DFT (PBEsol) predicts that Ga substituting for In in Au3In (Pmmn) (25% Ga) (remark: doubtful) has an electronic density of states near the Fermi level (within about 0.4 eV) of 0.318 states/eV per atom.